When the C40 VSi2(0001) / 7 atomic planes of Ta-terminated rock-salt TaN(111) / C40 VSi2(0001) junction (listed from the bottom up, matched at 3:7:3 surface cells, strained by up to 3.1%, each crystal's close-packed rows turned from the last one's by 18° then 18°) is calculated with r2SCAN (remark: an idealized interface), the area-normalized net Bader charge of the bottom VSi2 slab is -2.8 e/nm², the net charge per unit area of the TaN from Bader analysis is 5.5 e/nm² and the Bader-partitioned net charge per unit area of the upper VSi2 is -2.7 e/nm².